{"compound": "Ti3Ru2OsP3 (titanium ruthenium osmium phosphide)", "space_group": "Amm2", "method": "r²SCAN+rVV10", "E_f [eV per atom]": -1.05}
{"compound": "ζ-niobium pentoxide", "method": "hybrid DFT (HSE06)", "calculated direct band gap [eV]": 4.27, "calculated band gap with SOC [eV]": 4.11, "ρ_calc [g/cm³]": 5.24, "formation energy with respect to competing phases [meV atom⁻¹]": 20, "measured": "density 5.29 g/cm³ (B, X-ray); Nb2O5 (orthorhombic, Pbam): band gap 3.5 eV; Nb2O5 (phase not stated): band gap 3.4 eV (n-type)"}
{"compound": "CdSiSb2", "space_group": "I-42d", "method": "r²SCAN+rVV10", "ρ_calc [g/cm³]": 5.33, "formation energy with respect to competing phases [meV atom⁻¹]": 79, "cohesive energy [eV per atom]": 2.90}
{"compound": "HfZrRu2Te2 (hafnium zirconium ruthenium telluride)", "space_group": "P-4m2", "method": "DFT (r2SCAN)", "ρ_calc [g/cm³]": 9.76, "formation energy with respect to competing phases [meV atom⁻¹]": 47, "cohesive energy [eV per atom]": 5.64}
{"compound": "alpha-quartz GeO2", "space_group": "P3121", "method": "DFT (r2SCAN)", "B_0 [GPa]": 41, "measured": "bulk modulus 30.5 GPa (quartz)"}
{"compound": "intermetallic Hg4Sn3", "space_group": "R-3m", "system": "start: r²SCAN", "method": "G0W0 from r²SCAN", "hot-electron lifetime at 2 eV (G0W0) [fs]": 9.6, "single-shot GW inelastic MFP of excited electrons at 2 eV [nm]": 10.9, "hot-hole lifetime at 2 eV (G0W0) [fs]": 9.1, "hole λ_inel (2 eV, G₀W₀) [nm]": 8.8, "single-shot GW inelastic MFP of excited electrons at 5 eV [nm]": 3.4}
{"compound": "ScZrPd6", "space_group": "P63/mmc", "method": "DFT (r2SCAN)", "B_0 [GPa]": 173}
{"compound": "Si2Te3 (silicon telluride)", "space_group": "C2/c", "method": "derived from AMSET without the carriers' screening of phonons (r²SCAN's bands fitted to HSE06's, with spin-orbit coupling), and from the phonons' Boltzmann equation (r²SCAN+rVV10)", "figure of merit zT at 600 K and optimal electron doping, with κ_l scaled from its 300 K value": 0.94}
{"compound": "Cs3NaCuSiAs3(10-11) slab", "space_group": "P-6", "method": "r²SCAN+rVV10", "remark": "may be polar", "γ_surf [J/m^2]": 0.40}
{"compound": "KSrLa3Te10 (potassium strontium lanthanum telluride)", "space_group": "I4mm", "system": "(001) face", "method": "r²SCAN+rVV10", "γ_surf [J/m^2]": 0.44}
{"compound": "ZnGaRhO4 (zinc gallium rhodium oxide)", "space_group": "Imma", "method": "DFT (r2SCAN)", "modulus of elasticity in shear [GPa]": 76, "E [GPa]": 202}
{"compound": "intermetallic CoPd3", "space_group": "P6_3/mmc", "method": "DFT (r2SCAN)", "magnetization M [μB per atom]": 0.79, "measured": "CoPd3 (phase not stated): saturation moment per atom 0.85 μB (extrapolated to 0 K and infinite field, magnetic induction)"}
{"compound": "Y4BiMgSe4 (yttrium bismuth magnesium selenide)", "space_group": "I4/m", "system": "(001) face", "method": "r²SCAN+rVV10", "γ_surf [J/m^2]": 0.70}
{"compound": "Cu4WO5", "space_group": "I-4", "method": "r²SCAN+rVV10", "calculated direct band gap [eV]": 0.61}
{"compound": "Ca2HfZrN4 (calcium hafnium zirconium nitride)", "space_group": "I-4m2", "method": "DFT (r2SCAN)", "high-frequency relative permittivity": 9.34, "lowest optic-mode frequency ω_opt,min [cm^-1]": -209, "wavenumber of the highest vibrational mode at the Brillouin zone center with TO–LO splitting [cm^-1]": 638}
{"compound": "NiAu2O4 (nickel gold oxide)", "space_group": "I4/mmm", "system": "temperature: 300, grain: 50", "method": "r²SCAN+U", "lattice thermal conductivity along the most conductive direction at 300 K (BTE, r2SCAN+U) [W m⁻¹ K⁻¹]": 33.88, "directionally averaged isotopically pure lattice thermal conductivity κ_lat at 300 K from the Boltzmann transport equation with r²SCAN+U [W m⁻¹ K⁻¹]": 31.39, "relative weight of four-phonon processes in the scattering of heat-conducting phonons at 300 K (r2SCAN+U Boltzmann transport) [%]": 4.0, "MFP above which phonons contribute half of κ_L at 300 K from the Boltzmann transport equation with r²SCAN+U [nm]": 121.7, "κ_ph,a (300 K, r2SCAN+U BTE) [W m⁻¹ K⁻¹]": 33.88, "lattice thermal conductivity along the b axis at 300 K (BTE, r2SCAN+U) [W m⁻¹ K⁻¹]": 33.88}